Computed values

Within vdW-DF-C09, FeNi$_{5}$ (P-3m1) (+2.4% uniaxial strain along [0001]) is found to have a total magnetic moment per atom of 0.95 μB per atom.
FePtNi$_{6}$ (Pmm2) (+1% biaxial strain in the (001) plane) was studied in DFT (PBEsol), where its total magnetic moment per atom equals 0.86 μB per atom.
CaNi$_{2}$SiO$_{6}$ (Cc) was studied in PBE+U, where its total magnetic moment per atom equals 0.00 μB per atom.
Within DFT (PBEsol), CuCo$_{2}$Ni (P3m1) (on the lattice of IrCo2Ni) is found to have a total magnetic moment per atom of 1.01 μB per atom.
CdCuO$_{2}$ (R3m) (+1% uniaxial strain along [0001]) was studied in DFT-LDA, where its total magnetic moment per atom equals 0.00 μB per atom.
AgCuCoAl (F-43m) (at 10 GPa) was studied in DFT (PBE) (remark: doubtful), where its total magnetic moment per atom equals 0.09 μB per atom.
GeMn2O4 (Fd-3m) was studied in DFT (PBEsol) (remark: not the ground state), where its total magnetic moment per atom equals 1.40 μB per atom.
gaspéite (NiCO$_{3}$) (spins ferromagnetic) was studied in WC, where its total magnetic moment per atom equals 0.40 μB per atom.
Within r2SCAN meta-GGA, Bi2FeAlO6 (R3) (+3% biaxial strain in the (0001) plane) (remark: not the ground state) is found to have a total magnetic moment per atom of 0.50 μB per atom.
Within DFT (PBEsol), Na$_{2}$FeO$_{3}$ (Cmc2$_{1}$) (+0.5% biaxial strain in the (001) plane) is found to have a total magnetic moment per atom of 0.00 μB per atom.
Within DFT (PBE), L10 PdFe (P4/mmm) (spins ferromagnetic) is found to have a total magnetic moment per atom of 1.61 μB per atom. When PdFe (disordered fcc, Fm-3m) is measured, the saturation moment per atom is 1.5 μB (298 K, atomically disordered).
VOF (R-3m) was studied in DFT-LDA, where its total magnetic moment per atom equals 0.67 μB per atom.